amorphous oxide with a metal composition of In:Ga:Zn = 2:3:1, Zn atom (neighbours O at 1.88, 1.91, 2.09 and 2.18 Å; nearest metal Ga at 2.90 Å; 5.64 Å from the defect) at an O vacancy holding one H (charge 0; as H on metal; the missing O was bonded to 1 In and 2 Ga; nearest metals In at 2.0 Å, Zn at 2.2 Å, In at 3.1 Å, Ga at 3.2 Å and Ga at 3.2 Å)
functional: LAK on r²SCAN geometries
remark: not checked against measurements; a learned potential made the glass; the isotropic part lacks core polarization; this form is never the stable one in HSE06
isotropic ⁶⁷Zn hyperfine coupling constant: 22.3 MHz
⁶⁷Zn hyperfine tensor eigenvalue closest to zero: 11.4 MHz
intermediate-magnitude ⁶⁷Zn A-tensor principal component: 20.6 MHz
⁶⁷Zn hyperfine principal value (largest in magnitude): 35.1 MHz

a-Si<sub>3</sub>N<sub>4</sub> with 4.3 NH<sub>2</sub>/nm² and 4.3 NH/nm², reaction N-H* + Ru(tmm)(CO)3 → N-Ru(CO)3(tmm·H)* (Ru(tmm)(CO)3 = tricarbonyl(trimethylenemethane)ruthenium) at a full inhibitor layer of acetic acid (bound by AcOH + NH2* → C2H3O2* + NH3; 4.3 per nm²), in-plane cell area 1.16 nm², pressure of the gas 10 Pa
functional: transition-state theory on r²SCAN+rVV10
remark: not checked against measurements; its edge-sharing tetrahedra may be unusually reactive; one patch of a glass that a learned potential made; other bonds change too; the slab has a lower form; with estimated vibrations
log10 of the pre-exponential factor for the reaction from the adsorbed state in s⁻¹ at 250 °C: 13.2
log10(k/s⁻¹) from the adsorbed state at 250 °C: -11.7

an isolated pair of neutral B and V atoms, lowest electronic state found, relative to the separate atoms
functional: scalar-relativistic CCSD(T)
remark: not checked against measurements
potential energy of interaction with the atoms 1.5 Å apart: -0.181 eV
potential energy of interaction with the atoms 1.6 Å apart: -0.733 eV

silicon-I, Al<sub>Si</sub>–Fe<sub>i</sub> center, charge 0, spin 3/2, about Cs symmetry, nucleus: Si with 4 Si at 2.32 to 2.35 Å, 4.82 Å from the atom with the most spin
functional: HSE06
remark: the isotropic part lacks core polarization
²⁹Si principal hyperfine coupling constant (smallest in magnitude): -6.98 MHz
²⁹Si A-tensor principal component of second-largest magnitude: -6.99 MHz
largest-magnitude principal value of the ²⁹Si hyperfine tensor: -10.5 MHz

elementary step CH<sub>3</sub>C(CH<sub>2</sub>)CH<sub>3</sub>* + * → CH<sub>3</sub>CCH<sub>3</sub>* + CH<sub>2</sub>* on tetragonal WSi<sub>2</sub>(112) with Si termination
functional: harmonic transition-state theory on RPBE//rev-vdW-DF2
remark: the surface itself rearranges
log10 k<sub>b</sub> (s⁻¹ per site, unit coverages) at 300 °C: 3.3

MeOH adsorbed on α-cristobalite SiO2(101) with 4.9 F per nm², coverage 0.61 per nm², intact
functional: HSE06-D3//r²SCAN+rVV10
remark: not checked against measurements
E<sub>slab</sub>+ads − E<sub>slab</sub> − E<sub>ads</sub>,free: -0.37 eV

gaseous RhF5⁻, doublet, anion of: rhodium pentafluoride
functional: ωB97M-V//ωB97X-D3(BJ)
electronic energy of the quartet relative to the doublet: 0.54 eV

[Ga(C<sub>7</sub>H<sub>3</sub>NO<sub>4</sub>)(H<sub>2</sub>O)<sub>3</sub>]⁺(aq), octahedral, singlet, ligand bound by 2 carboxyl O and 1 ring N; ligand, in any protonation state: dipicolinate
functional: B3LYP-D4/C-PCM with no outer waters
highest harmonic frequency: 3793 cm-1

wurtzite AlN [P63mc], P on N's site, charge 0, atom: P with 4 Al at 2.18 to 2.22 Å, part of the defect
functional: PBEsol ΔSCF on r²SCAN geometries
remark: such values missed their lab check, which had only other elements
ΔE<sub>B</sub>(P 2p) relative to P_Al (q = +2): -7.08 eV

interstitial hydrogen in amorphous InGaZnO<sub>4</sub> quenched at 270 K/ps, site-averaged value
functional: HSE06
remark: a learned potential made the glass; not checked against measurements; in r2SCAN it would probably ionise first at some sites
smallest activation energy for an elementary H jump between metal cations, charge state -1: 0.84 eV

amorphous In-Ga mixed oxide with a molar In-to-Ga ratio of 1:5, O atom (bonded to 2 In and 2 Ga; 3.07 Å from the defect) at interstitial H (charge -1; as H on metal; nearest metals Ga at 1.6 Å, Ga at 2.0 Å, Ga at 2.4 Å, In at 3.1 Å and Ga at 3.2 Å)
functional: r2SCAN
remark: not checked against measurements; a learned potential made the glass; usually not the lowest form at this charge; without the cell's charged background, about 0.2 eV higher per unit of positive charge; with the core hole its sign may differ
O 1s XPS binding energy shift (initial-state approximation) referenced to the mean of all O sites in the defect-free film: -0.08 eV
initial-state contribution to the O 1s binding energy shift, referenced to the same atom with no defect present: 0.08 eV

single Pt adatom on the Ru(0001) surface
functional: r²SCAN+rVV10
remark: this method missed its lab check on barriers
E<sub>d</sub> (hopping, easiest direction): 0.287 eV

monoclinic gallium oxide, C<sub>O</sub>–C<sub>O</sub> center, charge -2, at a 3-fold site of O, Ci but nearly C2h symmetry, local vibrational mode: the highest of 3, shared by the defect's C and C
functional: PBEsol at r²SCAN's lattice
remark: its lab check passed, but had no case like this
harmonic wavenumber: 928 cm-1

splitting of surface-bound MoO(NH)Cl<sub>2</sub> into surface-bound MoO(NH)Cl and one chlorine adatom on the (001) face of beta-Mo<sub>2</sub>N terminated by molybdenum and nitrogen
functional: optB88-vdW//rev-vdW-DF2
remark: the same calculation in rev-vdW-DF2 missed its lab check; the program warned about an electronic state
intrinsic activation energy of the surface step, from the adsorbed reactant: 0.34 eV

interstitial Ga in amorphous Si<sub>3</sub>N<sub>4</sub>, defect charge +1, ensemble average over cells
functional: r2SCAN
remark: a learned potential made the glass; the guest binds to a flaw of the glass in some cells
Q<sub>Bader</sub>(Ga) at the initial minimum of the migration path: 1.05 e
total spin magnetic moment at the initial NEB endpoint: 0 μ_B
shortest interatomic distance to Ga in the initial state of migration: 1.99 Å
elastic strain energy of the glass network at the start of migration: 2.29 eV

gas-phase reaction CdMe2 → CdMe + Me
functional: ωB97M-V//PBE0-D3(BJ)
remark: this method missed its lab check; may be wrong, to judge by measurements
enthalpy of bond dissociation at 298 K: 270.3 kJ/mol
Δ<sub>r</sub>G (298 K, 1 bar): 225 kJ/mol
Δ<sub>r</sub>G (500 K, 1 bar): 192 kJ/mol
Δ<sub>r</sub>G (700 K, 1 bar): 160 kJ/mol